Computed values

When TiSeTe (P-3m1) (+2% biaxial strain in the (0001) plane) is calculated with PBE+D3(BJ), the mean atomic volume is 24.0 Å^3/atom.
We ran GGA-PBEsol on yttrium scandium nitride (YScN2) (P4/mmm, no. 123) (remark: without LO-TO splitting) and found that its highest Γ-point phonon frequency is 525 1/cm.
We ran GGA-PBEsol on Ba3HfSnO7 (I4mm) and found that its calculated E_gap is 2.85 eV.
We ran PET-OMat-S (machine-learned potential) on intermetallic Ni2AuIn3 (Cmmm, no. 65) and found that its bulk modulus is 95 GPa.
We ran GGA-PBE on a nanosheet of As4Se3S3 (-1% uniaxial strain along the shortest lattice vector) and found that its b-axis length is 11.75 angstrom, its average nearest-neighbor distance is 2.333 angstrom, its height difference Δz between the highest and lowest atoms is 2.775 angstrom, its smallest first-neighbour distance of arsenic is 2.278 angstrom, its largest As–ligand distance in the first coordination shell is 2.458 angstrom and its resulting in-plane strain in the transverse direction is 0.230 %.
When PtCu2Al (R-3m) is calculated with PET-OMat-S (machine-learned potential), the formation energy per atom is -0.17 eV atom⁻¹.
When TaNb3Co8 (R3m) is calculated with GGA-PBE, the mean atomic volume is 12.6 Å^3/atom.
When Ti4BNS2 (P-3m1) is calculated with PET-OMat-S (machine-learned potential) (remark: without LO-TO splitting), the highest Γ-point phonon frequency is 608 1/cm.